{"compound": "zincblende HfC", "space_group": "F-43m", "system": "+3% uniaxial deformation along [001], cell otherwise fixed", "method": "DFT-PBEsol", "remark": "doubtful: the gap is so narrow that the bands may be inverted", "electron band mass [m_0]": 0.50}
{"compound": "Sc2AlN3", "space_group": "P-3m1", "system": "uniaxial strain ε = +2.4% along [0001]", "method": "DFT-PBEsol", "electron band mass [m_0]": 0.31}
{"compound": "Sn2Ge2SSe3", "space_group": "Pm", "system": "+3% isotropic strain within the (001) plane", "method": "optB88-vdW", "remark": "doubtful", "electron band mass [m_0]": 0.38}
{"compound": "LuBiAl2O6", "space_group": "R3", "system": "under biaxial strain of +2.4% in the (0001) plane, other dimensions fixed", "method": "mBJ", "electron band mass [m_0]": 0.52}
{"compound": "LaAlTa2O8", "space_group": "C2", "system": "+1% isotropic strain within the (100) plane", "method": "DFT-r2SCAN", "electron band mass [m_0]": 1.07}
{"compound": "Sc2InN3", "space_group": "P-3m1", "system": "under biaxial strain of +2% in the (10-10) plane, other dimensions fixed", "method": "r²SCAN+D3(BJ)", "remark": "doubtful", "electron band mass [m_0]": 0.57}
{"compound": "K4Na4SiGe3As8", "space_group": "C2", "system": "under biaxial strain of -3.6% in the (001) plane, other dimensions fixed", "method": "DFT-PBE", "electron band mass [m_0]": 1.08}
{"compound": "tetragonal PbTiO3", "space_group": "P4mm", "system": "+1.6% uniaxial strain along [110], other dimensions held", "method": "DFT-PBE", "remark": "doubtful", "electron band mass [m_0]": 0.85}
{"compound": "rhombohedral BaTiO3", "space_group": "R3m", "system": "+2.4% biaxial strain in the (0001) plane, other dimensions held", "method": "vdW-DF-cx", "electron band mass [m_0]": 1.74, "experiment": "BaTiO3 (P4mm): electron mass 6.5 m_e (n-type)"}
{"compound": "K3Cl2Br", "space_group": "P-3m1", "system": "+1% isotropic strain within the (0001) plane", "method": "DFT-PBE", "electron band mass [m_0]": 0.38}
{"compound": "Y2Sc2InN5", "space_group": "R3m", "system": "uniaxial strain ε = -1.5% along [0001]", "method": "DFT-PBEsol", "electron band mass [m_0]": 0.34}
{"compound": "NaLiCu2S2", "space_group": "Immm", "method": "DFT-PBEsol", "electron band mass [m_0]": 0.41}
{"compound": "Ba2SbVO6", "space_group": "Amm2", "method": "DFT-r2SCAN", "remark": "doubtful", "electron band mass [m_0]": 4.64}
{"compound": "CdSeMoO6", "system": "ultrathin sheet", "method": "rSCAN", "electron band mass [m_0]": 2.18}
{"compound": "WMoS2Te2", "system": "ultrathin sheet", "method": "vdW-DF-cx", "electron band mass [m_0]": 0.45}
{"compound": "β-Sn3N4", "method": "DFT-r2SCAN", "electron band mass [m_0]": 0.09}